formula & system & method & remark & result \\
\hline
ZrCp(NMe2)3 adsorbed on TiN(111), with a full layer of O in the places of the next N, and H on one O in three & coverage 0.62 per nm², intact & r2SCAN+rVV10 & not checked against measurements; an idealized termination; at best metastable, as a reacted form is lower in r2SCAN+rVV10 & Ead (negative values indicate attraction to the surface) -0.99 eV \\
Al(iPr-amd)Cl2 adsorbed on Al-terminated θ-CuAl2(001) & iPr-amd: N,N'-diisopropylacetamidinate & r2SCAN+rVV10//rev-vdW-DF2 & the same calculation in rev-vdW-DF2 missed its lab check & adsorption energy, with more negative values meaning stronger binding -1.48 eV; formation energy referenced to solid Al and gas-phase CH4, NH3, HCl and H2 2.29 eV \\
HfCl4 on pristine freestanding graphene & coverage 0.77 per nm², intact & RPA@PBEsol//r2SCAN+rVV10 & not checked against measurements & Ead (negative values indicate attraction to the surface) -0.42 eV \\
H2 on I-precovered Ir(111) (6.8 I/nm²) & 1.03 nm² cell & rev-vdW-DF2 & this method missed its lab check on clean surfaces; an adsorbed state may be short-lived & adsorption energy, with more negative values meaning stronger binding -0.05 eV; coverage-induced change in adsorption energy from the clean surface (positive if weaker) -0.01 eV \\
pyridine adsorbed on Si(100)-(2×1), with one Cl on each dimer atom & coverage 0.85 per nm², intact & RPA+rSE@PBEsol//r2SCAN+rVV10 & not checked against measurements & Ead (negative values indicate attraction to the surface) -0.29 eV \\
C2H6(ads) on freestanding ML-MoS2 & coverage 0.72 per nm², intact & ωB97M-V//r2SCAN+rVV10 & not checked against measurements & Ead (negative values indicate attraction to the surface) -0.24 eV \\
SiMeCl3 adsorbed on β-Si3N4(0001) with 6.0 NH2 and 6.0 NH per nm² & coverage 0.67 per nm², intact & RPBE-D3//r2SCAN+rVV10 & not checked against measurements & Ead (negative values indicate attraction to the surface) -0.47 eV \\
AlCl3 on GaN(10-10) with each top-layer Ga capped by one F and each top-layer N by one H & coverage 1.01 per nm², intact & ωB97M-V//r2SCAN+rVV10 & not checked against measurements; counts from the monomer, though the vapour can be largely dimers; at best metastable, as a reacted form is lower in r2SCAN+rVV10 & Ead (negative values indicate attraction to the surface) -1.69 eV \\